Relaxed structures from a DFT study of Ru at the Σ5 (310)[001] symmetric tilt grain boundary in bcc W

They can include metastable forms and reference structures, such as a clean host or a free molecule. Learned potentials proposed many of the starting structures, and made any amorphous part.

A periodic cell (RuW129), relaxed in r2SCAN with the first 15 atoms held:
130
Lattice="7.9225 5.0106 0 -7.9225 5.0106 0 0 0 26.6772" pbc="T T T"
W -6.338 4.475 0
W -3.169 4.475 0
W 0 4.475 0
W 3.169 4.476 0
W 6.338 4.475 0
W 0.373 1.506 1.23
W -4.381 6.518 1.23
W -1.212 6.517 1.23
W 1.957 6.517 1.23
W 5.126 6.517 1.23
W -0.372 1.506 25.447
W -5.125 6.518 25.447
W -1.957 6.517 25.447
W 1.212 6.517 25.447
W 4.381 6.517 25.447
W 1.88 3.513 2.149
W -4.458 3.513 2.15
W -1.289 3.514 2.151
W 5.049 3.513 2.15
W 0.295 8.523 2.15
W -6.038 5.498 3.167
W -2.869 5.499 3.168
W 0.301 5.498 3.168
W 3.47 5.499 3.167
W 6.638 5.499 3.165
W -2.869 2.509 4.18
W 0.299 2.509 4.18
W 3.467 2.509 4.18
W -1.284 7.52 4.179
W 1.884 7.52 4.18
W -4.459 4.506 5.168
W -1.292 4.508 5.171
W 1.877 4.508 5.166
W 5.048 4.507 5.17
W 0.296 9.516 5.169
W -1.289 1.497 6.166
W 1.879 1.499 6.168
W -2.873 6.508 6.172
W 0.295 6.508 6.168
W 3.466 6.508 6.168
W -2.876 3.502 7.182
W 0.292 3.503 7.18
W 3.462 3.503 7.184
W -1.292 8.514 7.182
W 1.877 8.513 7.179
W 0.291 0.496 8.175
W -4.465 5.501 8.177
W -1.299 5.508 8.185
W 1.867 5.506 8.174
W 5.042 5.502 8.183
W -1.294 2.491 9.168
W 1.877 2.493 9.172
W -2.885 7.505 9.171
W 0.28 7.502 9.174
W 3.46 7.495 9.173
W -6.058 4.509 10.179
W -2.878 4.514 10.185
W 0.293 4.51 10.184
W 3.459 4.511 10.186
W 6.627 4.518 10.173
W 0.277 1.488 11.197
W -4.492 6.48 11.19
W -1.348 6.528 11.222
W 1.848 6.5 11.19
W 5.033 6.484 11.203
Ru 5.049 3.51 12.049
W -4.412 3.485 12.109
W -1.229 3.488 12.106
W 1.956 3.503 12.11
W 0.322 8.513 12.103
W -6.33 5.531 13.329
W -3.16 5.542 13.318
W -0.003 5.544 13.329
W 6.34 5.526 13.345
W 3.147 5.584 13.358
W 4.448 3.49 14.498
W -5.094 3.504 14.575
W -1.937 3.501 14.569
W 1.229 3.497 14.568
W -0.329 8.502 14.585
W -0.284 1.491 15.475
W -5.023 6.519 15.462
W -1.863 6.504 15.484
W 1.305 6.504 15.481
W 4.476 6.499 15.481
W -6.624 4.522 16.502
W -3.458 4.521 16.501
W -0.287 4.516 16.499
W 2.889 4.511 16.481
W 6.045 4.511 16.49
W -1.877 2.493 17.51
W 1.297 2.497 17.509
W -3.459 7.509 17.499
W -0.289 7.505 17.515
W 2.879 7.505 17.513
W -0.292 0.498 18.496
W -5.044 5.511 18.496
W -1.875 5.507 18.5
W 1.296 5.508 18.497
W 4.463 5.507 18.496
W -3.463 3.507 19.497
W -0.294 3.506 19.495
W 2.875 3.507 19.494
W -1.879 8.516 19.496
W 1.29 8.518 19.498
W -1.881 1.5 20.51
W 1.288 1.5 20.511
W -3.466 6.511 20.509
W -0.296 6.511 20.512
W 2.873 6.51 20.51
W -5.051 4.509 21.507
W -1.882 4.508 21.508
W 1.288 4.509 21.506
W 4.456 4.509 21.507
W -0.298 9.52 21.507
W -3.471 2.51 22.498
W -0.302 2.511 22.498
W 2.867 2.51 22.497
W -1.887 7.521 22.498
W 1.282 7.52 22.498
W -6.64 5.5 23.512
W -3.471 5.5 23.511
W -0.302 5.5 23.512
W 2.867 5.499 23.511
W 6.036 5.5 23.511
W -5.052 3.514 24.528
W -1.883 3.514 24.529
W 1.286 3.514 24.527
W 4.456 3.514 24.528
W -0.298 8.524 24.528

A periodic cell (RuW129), relaxed in r2SCAN with the first 15 atoms held:
130
Lattice="7.9225 5.0106 0 -7.9225 5.0106 0 0 0 26.6772" pbc="T T T"
W -6.338 4.475 0
W -3.169 4.475 0
W 0 4.475 0
W 3.169 4.476 0
W 6.338 4.475 0
W 0.373 1.506 1.23
W -4.381 6.518 1.23
W -1.212 6.517 1.23
W 1.957 6.517 1.23
W 5.126 6.517 1.23
W -0.372 1.506 25.447
W -5.125 6.518 25.447
W -1.957 6.517 25.447
W 1.212 6.517 25.447
W 4.381 6.517 25.447
W -4.454 3.513 2.15
W -1.285 3.513 2.15
W 1.884 3.513 2.151
W 5.053 3.513 2.15
W 0.3 8.524 2.151
W -6.032 5.499 3.166
W -2.862 5.499 3.166
W 0.307 5.499 3.167
W 3.476 5.499 3.167
W 6.644 5.499 3.166
W -2.861 2.51 4.181
W 0.308 2.509 4.18
W 3.477 2.51 4.18
W -1.277 7.52 4.18
W 1.893 7.52 4.181
W -4.449 4.508 5.169
W -1.279 4.508 5.169
W 1.89 4.508 5.169
W 5.059 4.508 5.169
W 0.305 9.518 5.17
W -1.276 1.498 6.167
W 1.893 1.498 6.168
W -2.86 6.51 6.167
W 0.31 6.51 6.168
W 3.479 6.51 6.169
W -2.86 3.505 7.185
W 0.31 3.505 7.181
W 3.479 3.505 7.181
W -1.276 8.516 7.182
W 1.893 8.516 7.183
W 0.309 0.493 8.179
W -4.447 5.506 8.178
W -1.279 5.506 8.179
W 1.89 5.508 8.179
W 5.059 5.506 8.18
W -1.275 2.492 9.166
W 1.892 2.495 9.165
W -2.864 7.501 9.173
W 0.31 7.506 9.168
W 3.479 7.507 9.176
W -6.023 4.515 10.187
W -2.857 4.511 10.185
W 0.31 4.519 10.18
W 3.477 4.515 10.179
W 6.643 4.512 10.183
W 0.298 1.485 11.193
W -4.446 6.49 11.195
W -1.284 6.492 11.197
W 1.883 6.502 11.205
W 5.044 6.505 11.205
W -4.36 3.518 12.129
W -1.197 3.491 12.109
W 1.961 3.491 12.108
W 5.12 3.49 12.109
W 0.365 8.503 12.113
W -6.317 5.53 13.321
W 3.165 5.521 13.334
W 6.338 5.521 13.343
Ru -3.176 5.66 13.342
W -0.025 5.53 13.356
W -1.981 3.521 14.548
W -5.144 3.493 14.569
W 1.216 3.494 14.565
W 4.385 3.492 14.568
W -0.379 8.504 14.569
W -0.304 1.494 15.47
W -5.059 6.495 15.479
W -1.897 6.493 15.481
W 1.282 6.498 15.483
W 4.457 6.508 15.47
W -6.651 4.521 16.498
W -3.484 4.513 16.494
W -0.318 4.518 16.489
W 2.861 4.515 16.495
W 6.027 4.517 16.498
W -1.896 2.499 17.501
W 1.274 2.498 17.509
W -3.475 7.503 17.505
W -0.308 7.508 17.512
W 2.858 7.505 17.511
W -0.309 0.499 18.498
W -5.063 5.507 18.498
W -1.894 5.507 18.498
W 1.272 5.506 18.498
W 4.444 5.508 18.497
W -3.479 3.507 19.493
W -0.31 3.507 19.494
W 2.86 3.507 19.495
W -1.895 8.517 19.496
W 1.273 8.517 19.496
W -1.895 1.5 20.508
W 1.273 1.5 20.51
W -3.479 6.511 20.511
W -0.31 6.51 20.51
W 2.859 6.51 20.511
W -5.062 4.508 21.508
W -1.892 4.508 21.507
W 1.277 4.508 21.507
W 4.445 4.509 21.508
W -0.308 9.518 21.508
W -3.48 2.51 22.497
W -0.311 2.509 22.497
W 2.858 2.51 22.498
W -1.896 7.52 22.498
W 1.274 7.519 22.497
W -6.646 5.499 23.511
W -3.477 5.499 23.511
W -0.308 5.499 23.511
W 2.861 5.499 23.511
W 6.03 5.5 23.51
W -5.056 3.513 24.529
W -1.887 3.513 24.528
W 1.283 3.514 24.527
W 4.451 3.514 24.528
W -0.303 8.524 24.528

A periodic cell (RuW129), relaxed in r2SCAN with the first 15 atoms held:
130
Lattice="7.9225 5.0106 0 -7.9225 5.0106 0 0 0 26.6772" pbc="T T T"
W -6.338 4.475 0
W -3.169 4.475 0
W 0 4.475 0
W 3.169 4.476 0
W 6.338 4.475 0
W 0.373 1.506 1.23
W -4.381 6.518 1.23
W -1.212 6.517 1.23
W 1.957 6.517 1.23
W 5.126 6.517 1.23
W -0.372 1.506 25.447
W -5.125 6.518 25.447
W -1.957 6.517 25.447
W 1.212 6.517 25.447
W 4.381 6.517 25.447
W 5.053 3.511 2.149
W 0.299 8.521 2.149
W -4.454 3.51 2.151
W -1.285 3.511 2.151
W 1.885 3.511 2.151
W -6.031 5.495 3.165
W -2.862 5.495 3.163
W 0.308 5.495 3.165
W 3.476 5.495 3.164
W 6.645 5.495 3.165
W -2.859 2.503 4.178
W 0.308 2.503 4.178
W 3.476 2.503 4.178
W -1.275 7.514 4.179
W 1.894 7.515 4.177
W -4.449 4.5 5.169
W -1.279 4.5 5.172
W 1.89 4.502 5.168
W 5.06 4.501 5.166
W 0.305 9.511 5.167
W -1.275 1.489 6.166
W 1.894 1.49 6.164
W -2.857 6.5 6.163
W 0.31 6.501 6.168
W 3.479 6.5 6.164
W -2.858 3.495 7.18
W 0.31 3.492 7.178
W 3.477 3.495 7.176
W -1.276 8.503 7.183
W 1.896 8.507 7.175
W 0.306 0.482 8.179
W -4.444 5.495 8.178
W -1.277 5.495 8.179
W 1.89 5.494 8.178
W 5.062 5.495 8.177
W -2.869 7.503 9.149
W -1.275 2.48 9.17
W 1.896 2.478 9.165
W 0.31 7.489 9.172
W 3.473 7.488 9.166
W -6.03 4.503 10.18
W -2.862 4.498 10.177
W 0.328 4.478 10.167
W 3.494 4.498 10.184
W 6.654 4.488 10.181
Ru -1.297 6.442 11.103
W 0.295 1.482 11.202
W -4.435 6.489 11.185
W 1.859 6.483 11.183
W 5.048 6.488 11.2
W -4.383 3.498 12.102
W -1.206 3.54 12.099
W 1.973 3.492 12.107
W 5.184 3.452 12.126
W 0.392 8.495 12.124
W -6.34 5.537 13.346
W 3.151 5.549 13.333
W 6.335 5.522 13.327
W -3.195 5.544 13.365
W -0.041 5.651 13.353
W 1.199 3.542 14.548
W -5.121 3.503 14.572
W -1.953 3.513 14.562
W 4.388 3.521 14.553
W -0.362 8.528 14.578
W -0.302 1.511 15.476
W -5.056 6.523 15.475
W -1.886 6.527 15.481
W 1.281 6.519 15.492
W 4.45 6.517 15.479
W -6.642 4.537 16.504
W -3.477 4.53 16.499
W -0.311 4.533 16.496
W 2.857 4.53 16.493
W 6.028 4.535 16.502
W -1.894 2.51 17.51
W 1.273 2.512 17.506
W -3.483 7.52 17.509
W -0.311 7.523 17.515
W 2.861 7.52 17.515
W -0.308 0.511 18.501
W -5.063 5.521 18.5
W -1.894 5.521 18.501
W 1.276 5.521 18.502
W 4.445 5.519 18.499
W -3.478 3.516 19.498
W -0.31 3.518 19.496
W 2.859 3.518 19.496
W -1.895 8.528 19.499
W 1.275 8.528 19.499
W -1.894 1.509 20.512
W 1.275 1.509 20.511
W -3.478 6.519 20.512
W -0.309 6.52 20.513
W 2.859 6.519 20.513
W -5.061 4.516 21.509
W -1.892 4.516 21.509
W 1.276 4.516 21.509
W 4.445 4.515 21.508
W -0.308 9.526 21.509
W -3.479 2.516 22.5
W -0.311 2.516 22.499
W 2.858 2.516 22.499
W -1.895 7.526 22.5
W 1.274 7.526 22.499
W -6.646 5.504 23.512
W -3.477 5.504 23.512
W -0.308 5.504 23.512
W 2.861 5.504 23.512
W 6.03 5.504 23.512
W -5.055 3.516 24.529
W -1.886 3.516 24.529
W 1.283 3.516 24.529
W 4.452 3.516 24.529
W -0.301 8.526 24.529

A periodic cell (RuW129), relaxed in r2SCAN with the first 15 atoms held:
130
Lattice="7.9225 5.0106 0 -7.9225 5.0106 0 0 0 26.6772" pbc="T T T"
W -6.338 4.475 0
W -3.169 4.475 0
W 0 4.475 0
W 3.169 4.476 0
W 6.338 4.475 0
W 0.373 1.506 1.23
W -4.381 6.518 1.23
W -1.212 6.517 1.23
W 1.957 6.517 1.23
W 5.126 6.517 1.23
W -0.372 1.506 25.447
W -5.125 6.518 25.447
W -1.957 6.517 25.447
W 1.212 6.517 25.447
W 4.381 6.517 25.447
W -4.455 3.513 2.149
W -1.286 3.512 2.148
W 1.883 3.513 2.148
W 5.052 3.513 2.147
W 0.299 8.522 2.146
W -6.031 5.499 3.164
W -2.863 5.498 3.163
W 0.305 5.498 3.163
W 3.474 5.498 3.165
W 6.643 5.498 3.166
W -2.861 2.509 4.177
W 0.305 2.509 4.177
W 3.474 2.509 4.178
W -1.278 7.521 4.185
W 1.891 7.52 4.178
W -4.451 4.505 5.165
W -1.282 4.506 5.167
W 1.887 4.506 5.165
W 5.057 4.506 5.165
W 0.301 9.516 5.164
W -1.278 1.495 6.167
W 1.891 1.499 6.161
W -2.863 6.509 6.165
W 0.305 6.508 6.165
W 3.475 6.508 6.162
W -2.865 3.501 7.178
W 0.303 3.503 7.178
W 3.476 3.504 7.18
W -1.279 8.519 7.197
W 1.886 8.514 7.18
W 0.31 0.501 8.157
W -4.455 5.502 8.173
W -1.284 5.501 8.176
W 1.888 5.501 8.173
W 5.05 5.508 8.166
W -1.285 2.468 9.17
W 1.882 2.489 9.162
W -2.871 7.496 9.161
W 0.308 7.498 9.16
W 3.471 7.498 9.163
W -6.059 4.516 10.168
W -2.874 4.511 10.174
W 0.301 4.513 10.174
W 3.49 4.514 10.17
Ru 6.652 4.509 10.151
W 0.293 1.493 11.193
W -4.463 6.504 11.186
W -1.297 6.511 11.174
W 1.868 6.504 11.186
W 5.036 6.502 11.195
W -4.408 3.497 12.1
W -1.227 3.494 12.1
W 1.948 3.495 12.104
W 5.111 3.494 12.097
W 0.351 8.509 12.105
W -6.347 5.523 13.329
W -3.174 5.539 13.333
W 3.169 5.545 13.329
W 6.33 5.533 13.336
W -0.003 5.552 13.331
W -5.116 3.493 14.572
W -1.947 3.499 14.568
W 1.219 3.499 14.564
W 4.389 3.491 14.553
W -0.365 8.499 14.563
W -0.301 1.487 15.477
W -5.054 6.501 15.479
W -1.884 6.502 15.482
W 1.288 6.502 15.482
W 4.457 6.5 15.481
W -6.642 4.516 16.499
W -3.472 4.516 16.499
W -0.304 4.516 16.497
W 2.865 4.516 16.498
W 6.033 4.516 16.502
W -1.889 2.495 17.512
W 1.278 2.494 17.51
W -3.476 7.505 17.509
W -0.305 7.505 17.511
W 2.865 7.505 17.513
W -0.305 0.496 18.499
W -5.059 5.507 18.5
W -1.889 5.507 18.501
W 1.281 5.506 18.5
W 4.45 5.506 18.499
W -3.475 3.505 19.498
W -0.306 3.505 19.497
W 2.863 3.505 19.498
W -1.891 8.515 19.498
W 1.278 8.515 19.498
W -1.891 1.498 20.513
W 1.278 1.498 20.513
W -3.476 6.509 20.512
W -0.307 6.509 20.512
W 2.862 6.509 20.512
W -5.059 4.507 21.509
W -1.89 4.508 21.509
W 1.279 4.507 21.509
W 4.448 4.508 21.509
W -0.306 9.518 21.509
W -3.478 2.509 22.499
W -0.309 2.509 22.499
W 2.86 2.509 22.499
W -1.893 7.519 22.499
W 1.276 7.519 22.499
W -6.644 5.499 23.512
W -3.475 5.499 23.512
W -0.306 5.499 23.512
W 2.863 5.499 23.512
W 6.032 5.499 23.512
W -5.055 3.513 24.529
W -1.886 3.513 24.529
W 1.283 3.513 24.528
W 4.452 3.513 24.529
W -0.301 8.524 24.529

A slab (RuW130), relaxed in r2SCAN with the first 15 atoms held:
131
Lattice="7.9225 5.0106 0 -7.9225 5.0106 0 0 0 37.97" pbc="T T F"
W -0.352 1.51 18.25
W -5.105 6.521 18.25
W -1.937 6.521 18.25
W 1.232 6.521 18.25
W 4.401 6.521 18.25
W -6.332 4.482 19.484
W -3.163 4.482 19.484
W 0.006 4.482 19.484
W 3.174 4.482 19.484
W 6.343 4.482 19.484
W 0.369 1.511 20.71
W -4.384 6.522 20.71
W -1.216 6.522 20.71
W 1.953 6.522 20.71
W 5.122 6.522 20.71
W -6.637 5.43 6.496
W -3.468 5.43 6.496
W -0.299 5.431 6.496
W 2.87 5.431 6.496
W 6.039 5.431 6.496
W -5.055 3.546 7.309
W -1.886 3.546 7.309
W 1.283 3.546 7.309
W 4.452 3.546 7.309
W -0.301 8.557 7.309
W -0.299 1.506 8.282
W -5.052 6.516 8.282
W -1.883 6.516 8.282
W 1.286 6.516 8.282
W 4.454 6.516 8.282
W -6.635 4.495 9.321
W -3.466 4.494 9.321
W -0.297 4.494 9.321
W 2.872 4.495 9.321
W 6.041 4.494 9.321
W -1.881 2.486 10.307
W 1.288 2.486 10.307
W -3.465 7.497 10.307
W -0.296 7.497 10.307
W 2.873 7.497 10.307
W -0.299 0.493 11.31
W -5.053 5.504 11.31
W -1.884 5.504 11.31
W 1.285 5.504 11.31
W 4.454 5.504 11.31
W -3.47 3.505 12.311
W -0.301 3.505 12.311
W 2.868 3.504 12.311
W -1.886 8.515 12.311
W 1.283 8.515 12.311
W -1.879 1.499 13.316
W 1.29 1.5 13.316
W -3.463 6.51 13.316
W -0.295 6.51 13.316
W 2.874 6.51 13.316
W -5.046 4.51 14.317
W -1.877 4.51 14.317
W 1.292 4.51 14.317
W 4.461 4.51 14.317
W -0.293 9.521 14.317
W -3.466 2.513 15.304
W -0.297 2.513 15.304
W 2.872 2.513 15.304
W -1.881 7.523 15.304
W 1.288 7.523 15.304
W -6.632 5.501 16.317
W -3.463 5.501 16.317
W -0.294 5.502 16.317
W 2.875 5.501 16.317
W 6.044 5.502 16.317
W -5.042 3.516 17.337
W -1.873 3.516 17.337
W 1.296 3.515 17.337
W 4.465 3.516 17.337
W -0.288 8.526 17.337
W -4.454 3.517 21.63
W -1.285 3.517 21.63
W 1.884 3.518 21.634
W 5.053 3.517 21.629
W 0.299 8.528 21.631
W -6.034 5.504 22.65
W -2.864 5.503 22.647
W 0.304 5.502 22.65
W 3.472 5.502 22.65
W 6.642 5.504 22.647
W -2.864 2.514 23.662
W 0.305 2.513 23.659
W 3.474 2.513 23.659
W -1.28 7.524 23.662
W 1.89 7.523 23.658
W -1.284 4.507 24.647
W 5.057 4.508 24.646
W -4.452 4.51 24.65
W 1.887 4.511 24.655
W 0.303 9.521 24.651
W -1.283 1.5 25.642
W 1.887 1.502 25.649
W -2.866 6.511 25.642
W 0.304 6.513 25.649
W 3.47 6.513 25.649
W -2.86 3.504 26.659
W 0.308 3.504 26.657
W 3.475 3.503 26.657
W -1.279 8.514 26.659
W 1.891 8.513 26.651
W -1.273 5.493 27.648
W 5.056 5.494 27.648
W 0.3 0.493 27.662
W -4.439 5.504 27.662
W 1.892 5.497 27.668
W -1.286 2.492 28.631
W -2.857 7.503 28.63
W 1.889 2.494 28.659
W 0.304 7.501 28.651
W 3.476 7.5 28.652
W -6.035 4.504 29.632
W -2.861 4.52 29.673
W 0.297 4.502 29.686
W 3.478 4.501 29.686
W 6.636 4.519 29.673
W -1.278 6.55 30.641
W 5.051 6.552 30.642
W 0.283 1.526 30.714
W -4.429 6.537 30.715
W 1.888 6.549 30.674
W -1.294 3.413 31.476
W 5.077 3.412 31.475
W -4.473 3.497 31.504
W 1.891 3.452 31.484
W 0.331 8.508 31.503
Ru -6.032 5.41 32.333

A slab (RuW129), relaxed in r2SCAN with the first 15 atoms held:
130
Lattice="7.9225 5.0106 0 -7.9225 5.0106 0 0 0 37.97" pbc="T T F"
W -0.352 1.51 18.25
W -5.105 6.521 18.25
W -1.937 6.521 18.25
W 1.232 6.521 18.25
W 4.401 6.521 18.25
W -6.332 4.482 19.484
W -3.163 4.482 19.484
W 0.006 4.482 19.484
W 3.174 4.482 19.484
W 6.343 4.482 19.484
W 0.369 1.511 20.71
W -4.384 6.522 20.71
W -1.216 6.522 20.71
W 1.953 6.522 20.71
W 5.122 6.522 20.71
W -6.626 5.441 6.497
W -3.457 5.441 6.497
W -0.288 5.441 6.497
W 2.881 5.441 6.497
W 6.05 5.441 6.497
W -5.044 3.557 7.309
W -1.875 3.557 7.309
W 1.294 3.557 7.309
W 4.463 3.557 7.309
W -0.291 8.568 7.309
W -0.289 1.516 8.282
W -5.043 6.527 8.282
W -1.874 6.527 8.282
W 1.295 6.527 8.282
W 4.464 6.527 8.282
W -6.625 4.504 9.321
W -3.456 4.504 9.321
W -0.287 4.504 9.321
W 2.881 4.504 9.321
W 6.051 4.504 9.321
W -1.872 2.496 10.307
W 1.297 2.496 10.307
W -3.456 7.506 10.307
W -0.287 7.506 10.307
W 2.881 7.506 10.307
W -0.291 0.502 11.31
W -5.045 5.512 11.31
W -1.876 5.513 11.31
W 1.293 5.512 11.31
W 4.462 5.512 11.31
W -3.463 3.512 12.311
W -0.294 3.512 12.311
W 2.875 3.512 12.311
W -1.879 8.523 12.311
W 1.29 8.523 12.311
W -1.873 1.506 13.316
W 1.296 1.506 13.316
W -3.457 6.517 13.316
W -0.288 6.517 13.316
W 2.881 6.517 13.316
W -5.041 4.516 14.317
W -1.872 4.516 14.317
W 1.297 4.516 14.317
W 4.466 4.516 14.317
W -0.287 9.527 14.317
W -3.461 2.518 15.304
W -0.292 2.518 15.304
W 2.877 2.518 15.304
W -1.877 7.528 15.304
W 1.292 7.528 15.304
W -6.629 5.505 16.316
W -3.46 5.505 16.316
W -0.291 5.505 16.316
W 2.878 5.505 16.316
W 6.047 5.505 16.316
W -5.04 3.518 17.336
W -1.87 3.518 17.336
W 1.299 3.518 17.337
W 4.468 3.518 17.336
W -0.286 8.528 17.336
W -4.455 3.519 21.631
W -1.287 3.519 21.631
W 1.882 3.518 21.631
W 5.051 3.519 21.631
W 0.298 8.529 21.632
W -6.036 5.506 22.65
W 0.302 5.506 22.65
W 3.471 5.506 22.65
W 6.64 5.506 22.65
W -2.867 5.506 22.652
W -2.866 2.517 23.659
W 0.304 2.517 23.659
W 3.472 2.517 23.659
W -1.281 7.527 23.659
W 1.888 7.528 23.659
W -4.453 4.512 24.648
W -1.285 4.512 24.648
W 1.884 4.515 24.649
W 0.301 9.525 24.649
W 5.054 4.513 24.651
W -1.286 1.507 25.646
W 1.883 1.507 25.646
W 0.3 6.518 25.646
W 3.469 6.517 25.646
W -2.87 6.516 25.652
W -2.866 3.508 26.656
W 0.307 3.508 26.654
W 3.477 3.509 26.658
W -1.286 8.52 26.658
W 1.884 8.519 26.654
W 0.305 0.493 27.657
W -4.449 5.504 27.655
W -1.281 5.504 27.656
W 1.887 5.504 27.657
W 5.057 5.502 27.666
W -1.283 2.499 28.64
W 1.896 2.498 28.639
W 0.293 7.509 28.639
W 3.472 7.509 28.64
W -2.867 7.509 28.655
W -6.053 4.511 29.684
W -2.87 4.515 29.68
W 0.313 4.51 29.685
W 3.456 4.54 29.672
W 6.648 4.54 29.673
W -4.476 6.529 30.643
W -1.266 6.533 30.643
W 0.3 1.541 30.651
W 1.88 6.552 30.651
W 5.053 6.55 30.666
Ru 5.056 3.373 31.382
W -4.444 3.437 31.46
W -1.289 3.437 31.46
W 1.917 3.446 31.454
W 0.275 8.457 31.454

A slab (RuW129), relaxed in r2SCAN with the first 15 atoms held:
130
Lattice="7.9225 5.0106 0 -7.9225 5.0106 0 0 0 37.97" pbc="T T F"
W -0.352 1.51 18.25
W -5.105 6.521 18.25
W -1.937 6.521 18.25
W 1.232 6.521 18.25
W 4.401 6.521 18.25
W -6.332 4.482 19.484
W -3.163 4.482 19.484
W 0.006 4.482 19.484
W 3.174 4.482 19.484
W 6.343 4.482 19.484
W 0.369 1.511 20.71
W -4.384 6.522 20.71
W -1.216 6.522 20.71
W 1.953 6.522 20.71
W 5.122 6.522 20.71
Ru -1.874 7.42 5.631
W -6.614 5.425 6.488
W 2.864 5.425 6.488
W -3.433 5.512 6.461
W -0.315 5.511 6.461
W 6.046 5.458 6.48
W -1.876 3.55 7.293
W 4.44 3.537 7.253
W -5.043 3.551 7.324
W 1.288 3.551 7.324
W -0.27 8.548 7.252
W -0.285 1.501 8.278
W -5.049 6.53 8.291
W -1.875 6.513 8.333
W 1.298 6.53 8.291
W 4.456 6.513 8.278
W -6.62 4.504 9.332
W -3.46 4.501 9.311
W -0.288 4.5 9.311
W 2.872 4.503 9.332
W 6.048 4.504 9.304
W -1.874 2.495 10.297
W 1.29 2.492 10.317
W -3.466 7.513 10.303
W -0.283 7.513 10.303
W 2.884 7.502 10.317
W -0.293 0.502 11.309
W -5.047 5.512 11.307
W -1.877 5.511 11.314
W 1.293 5.513 11.307
W 4.462 5.513 11.309
W -3.463 3.513 12.309
W -0.297 3.512 12.309
W 2.872 3.51 12.316
W -1.88 8.523 12.309
W 1.29 8.521 12.316
W -1.874 1.507 13.311
W 1.296 1.504 13.32
W -3.457 6.518 13.316
W -0.29 6.518 13.316
W 2.878 6.514 13.319
W -5.041 4.516 14.315
W -1.873 4.515 14.318
W 1.296 4.517 14.314
W 4.466 4.515 14.317
W -0.288 9.526 14.317
W -3.461 2.517 15.304
W -0.293 2.517 15.304
W 2.876 2.518 15.306
W -1.877 7.528 15.303
W 1.293 7.528 15.306
W -6.629 5.505 16.317
W -3.46 5.505 16.317
W -0.291 5.504 16.318
W 2.877 5.505 16.318
W 6.047 5.505 16.314
W -5.04 3.518 17.335
W -1.871 3.517 17.337
W 1.298 3.518 17.335
W 4.468 3.518 17.336
W -0.286 8.528 17.336
W -4.455 3.52 21.631
W -1.287 3.52 21.63
W 1.884 3.52 21.633
W 5.052 3.519 21.63
W 0.298 8.53 21.634
W -6.036 5.506 22.648
W 0.303 5.505 22.648
W 3.471 5.506 22.65
W 6.641 5.507 22.649
W -2.867 5.508 22.652
W -2.866 2.516 23.66
W 0.301 2.518 23.659
W 3.47 2.516 23.661
W -1.28 7.527 23.661
W 1.89 7.528 23.658
W -4.453 4.511 24.645
W -1.285 4.511 24.645
W 5.054 4.513 24.649
W 1.883 4.517 24.653
W 0.302 9.527 24.653
W -1.288 1.505 25.647
W 1.882 1.508 25.642
W 0.302 6.517 25.643
W 3.472 6.516 25.648
W -2.869 6.515 25.659
W -2.864 3.51 26.658
W 0.305 3.51 26.657
W 3.48 3.504 26.651
W -1.287 8.515 26.652
W 1.888 8.521 26.655
W -4.446 5.51 27.629
W -1.284 5.51 27.628
W 0.294 0.486 27.66
W 1.899 5.497 27.66
W 5.058 5.492 27.666
W -1.289 2.504 28.633
W 1.888 2.486 28.637
W 0.301 7.497 28.637
W 3.478 7.514 28.634
W -2.867 7.522 28.693
W -6.048 4.524 29.684
W -2.868 4.54 29.702
W 0.311 4.523 29.687
W 3.471 4.506 29.679
W 6.634 4.506 29.679
W 0.251 1.544 30.642
W -4.566 6.559 30.564
W -1.171 6.565 30.562
W 1.934 6.556 30.642
W 5.054 6.562 30.634
W -4.401 3.414 31.475
W -1.33 3.412 31.475
W 1.826 3.49 31.459
W 0.367 8.503 31.458
